TiWC2 (Pmm2, no. 25) was studied in WC, where its density of states within about 0.2 eV of the Fermi energy equals 0.834 states/eV per atom and its ⟨v_F⟩ equals 2.646 10⁵ m/s. Within DFT-PBEsol, rock-salt CsBr (Fm-3m, no. 225) (external pressure of 3 GPa) is found to have a volume per atom of 39.7 Å³ per atom. Ba2FeNbO6 (P4/mmm, no. 123) (ordering with P4/mmm symmetry, 67% of pairs unlike) was studied in DFT-PBEsol, where its length of lattice vector a equals 4.046 angstrom, its unit-cell edge length c equals 8.027 angstrom, its density ρ equals 6.563 g/cm^3 and its average nearest-neighbor distance ⟨d_NN⟩ equals 2.161 angstrom. Within HSE03, Hf3Si3N8 (P-6) is found to have a calculated band gap of 3.28 eV. cubic perovskite YAlO3 (Pm-3m, no. 221) was studied in HSE06@PBE, where its calculated min. direct gap equals 5.338 eV. Within PET-OMAD-S (machine-learned potential), Ba3HfZr2O9 (Cmmm, no. 65) ((001) biaxial strain, ε = -3%) is found to have a volume per atom of 13.9 Å³ per atom. ScIn3N4 (Cm, no. 8) ((001) biaxial strain, ε = +1.6%) was studied in DFT-PBEsol, where its longest Sc–X distance (X = first-shell neighbor) equals 2.114 angstrom and its relative change in the (001) interplanar spacing equals -1.651 %. Within DFT-HSE06, ZnInAlO4 (Imma, no. 74) is found to have a calculated band gap of 3.87 eV. Within optB88-vdW, RuCoSnAl (P4mm, no. 99) (remark: doubtful: it includes the strain energy of another functional's geometry) is found to have an E_form of -0.18 eV per atom. AlInGa2O6 (P-3m1) was studied in DFT-HSE06, where its calculated min. direct gap equals 3.946 eV. Within PET-MAD-S 1.6 (machine-learned potential), AgCu2Al (F-43m) is found to have a volume per atom of 13.6 Å³ per atom. Within DFT-PBEsol, NbVO5 (Cm, no. 8) ((010) biaxial strain, ε = +1.2%) is found to have a length of lattice vector a of 12.40 angstrom, a lattice parameter b of 3.668 angstrom, a density ρ of 4.028 g/cm^3, an average nearest-neighbor distance ⟨d_NN⟩ of 1.757 angstrom, a longest V–X distance (X = first-shell neighbor) of 2.071 angstrom and a relative change in the (010) interplanar spacing of -0.815 %.